SCAN+rVV10 predicts that TeSe₃O₈ [Ama2, orthorhombic] (-2% uniaxial strain along [010]) has an elastic strain energy of 0.854 meV per atom and a longitudinal stress in uniaxial tension (+) or compression (−) of -0.718 GPa.
GGA-PBEsol predicts that FrCdCl3 [Pm-3m] (+0.75% shear strain between [110] and [001]) has an elastic strain energy of 0.065 meV per atom and a shear stress component of 0.108 GPa.
HSEsol predicts that PdCo8 [I4/mmm] (+2% biaxial strain in the (001) plane) (remark: doubtful: the cells may be in different spin or electronic states, so their differences needn't come from the stated change) has an electronic DOS in a window of about ±0.2 eV centered on the Fermi energy of 0.262 states/eV per atom, a spin polarization near the Fermi level of -28.35 %, a largest atomic spin magnetic moment of 2.147 Bohr magnetons, an elastic strain energy of -6.352 meV per atom and an average in-plane stress (tensile positive) of -1.355 GPa.
GGA-PBEsol predicts that Cu₃AgNi [Imm2, orthorhombic] (-3% biaxial strain in the (001) plane) has a computed band gap of 0.00 eV.
vdW-DF-C09 gives CdPbSe₂ [P-4m2, tetragonal] (remark: doubtful) a hole eff. mass (directional harmonic avg.) of 0.727 mₑ.
r²SCAN predicts that RuPt [P4/mmm] has an average volume per atom of 14.4 Å3/atom.
GGA-PBEsol predicts that Ru₂V [Immm, orthorhombic] (+1.6% biaxial strain in the (100) plane, other dimensions held) has a computed band gap of 0.00 eV.
GGA-PBEsol gives In₂Cu₄TiHf [P4/mmm, tetragonal] a lowest Γ-point phonon frequency excluding acoustic modes (imaginary reported as negative) of 54.69 cm-1, a basal-plane resistivity due to electron-phonon scattering at 300 K of 17.48 uOhm cm, a phonon contribution to the c-axis resistivity at 300 K of 16.54 uOhm cm, an EPC constant λ of 0.281 and a mean free path of electrons at 300 K of 7.600 nm.
DFT-LDA gives TiPt5P [P4/mmm] (+0.75% shear strain between [110] and [001]) an electronic DOS in a window of about ±0.2 eV centered on the Fermi energy of 0.620 states/eV per atom, an elastic strain energy of 0.182 meV per atom and a shear stress component of 0.519 GPa.
B3PW91 gives Al₂B₄N₅Sb [R3, rhombohedral] a computed smallest direct gap of 4.054 eV.
r²SCAN predicts that SrNiAuCd [R3m] has a lowest Γ-point phonon frequency excluding acoustic modes (imaginary reported as negative) of 70.93 cm-1.
r²SCAN gives CuAsS [P-3m1, trigonal] an electronic DOS in a window of about ±0.2 eV centered on the Fermi energy of 0.269 states/eV per atom.